rev-vdW-DF2 run on Si2Te3 in No. 166 finished: heat of formation = 0.06 eV/atom; vs lab value: Si2Te3 (P-31c): formation enthalpy -18.6 kcal/mol (298 K)
r²SCAN run on CdGa4ON4 in P3m1, no spin finished: heat of formation = -0.73 eV/atom
r2SCAN+U run on Y5Mo2O12 in C2 finished: heat of formation = -3.35 eV/atom
r²SCAN run on NaInS2 in No. 166 finished: heat of formation = -1.11 eV/atom
vdW-DF3-opt2 run on NbTeS4 in Cmc21 finished: heat of formation = -0.53 eV/atom
r²SCAN run on Cd2Ge2AsP3 in No. 5 finished: heat of formation = -0.16 eV/atom
r²SCAN run on LiScZr4Pt4Sn5 in No. 160 finished: heat of formation = -0.98 eV/atom
r²SCAN run on Sn6SiO8 in No. 186 finished: heat of formation = -1.68 eV/atom
r²SCAN run on RuGe in No. 221 finished: heat of formation = -0.21 eV/atom
r2SCAN+rVV10 run on BiAs in No. 160 finished: heat of formation = -0.05 eV/atom
GGA-PBEsol run on Sc2Ti2WIn in No. 123 finished: heat of formation = -0.14 eV/atom
GGA-PBEsol run on α-SnO in No. 129 finished: heat of formation = -1.32 eV/atom; vs lab value: formation enthalpy -68.4 kcal/mol (single crystal, 298 K)
r²SCAN run on rock-salt PtC finished: heat of formation = 1.45 eV/atom
r2SCAN+rVV10 run on Ge2Se3 in No. 166 finished: heat of formation = -0.20 eV/atom
r²SCAN run on V5Se2S6 in No. 12 finished: heat of formation = -1.15 eV/atom
r2SCAN+rVV10 run on GaSn2Ge2 in I-4 finished: heat of formation = 0.21 eV/atom
r²SCAN run on Ca3Sc4Bi4 in No. 71 finished: heat of formation = -0.72 eV/atom
r²SCAN run on Mg5Al6O14 in P2/m finished: heat of formation = -3.12 eV/atom
r²SCAN run on Hf2B2N in No. 166 finished: heat of formation = -1.39 eV/atom
r²SCAN run on Pt4ZnB2 in No. 164 finished: heat of formation = -0.28 eV/atom
r2SCAN+rVV10 run on rock-salt LaN in No. 225 finished: heat of formation = -1.58 eV/atom; vs lab value: formation enthalpy -72 kcal/mol (NaCl type)
r²SCAN run on YInO2 in Cm finished: heat of formation = -2.52 eV/atom
r²SCAN run on Cs3AlO3 in No. 12 finished: heat of formation = -2.08 eV/atom
r²SCAN run on Sr4Ni3H12 in No. 229 finished: heat of formation = -0.51 eV/atom
HSE06+D3 run on GaTeBr in No. 36 finished: heat of formation = -0.65 eV/atom
HSE run on BeGa2GeN4 in No. 31 finished: heat of formation = -0.60 eV/atom
r2SCAN+U+rVV10 run on Ni2SiO4 spinel finished: heat of formation = -2.04 eV/atom; vs lab value: formation enthalpy -328 kcal/mol (spinel, 298 K)
rev-vdW-DF2 run on Hg3S2O7 in No. 15 finished: heat of formation = -0.95 eV/atom
r2SCANh run on B1 AlN finished: heat of formation = -1.49 eV/atom; vs lab value: AlN (P63mc): formation enthalpy -76.5 kcal/mol (298 K)
r2SCAN+rVV10 run on B3AsSe2 in No. 160 finished: heat of formation = -0.14 eV/atom
r²SCAN run on full-Heusler Rh2MnGe finished: heat of formation = -0.57 eV/atom
r2SCAN+rVV10 run on Ba3GeO4 in No. 31 finished: heat of formation = -2.52 eV/atom